Simulation summary

RPBE//rev-vdW-DF2 gives the surface reaction CH3NH2_ads → CH3NH_ads + H_ads on CoAl(110), Al/Co termination (remark: not checked against measurements) a Δ_rE for separately adsorbed species of -0.12 eV. PBE0-D3(BJ) on r2SCAN+rVV10 geometries predicts that the reaction Ta-N + H2O → Ta-OH + H-N of one molecule with one Ta-N bond in amorphous Ta3N5 (at one 2.09 Å bond picked as typical, with the attacked Ta bonded to 5 N, and the leaving N to 4 Ta at angles of 97°, 99° and 148° to the bond) (remark: not checked against measurements; a learned potential made the glass; other bonds change too; the search is unsure in glasses with a metal) has a ΔE(free molecule + empty glass → pre-reaction complex) of -0.60 eV.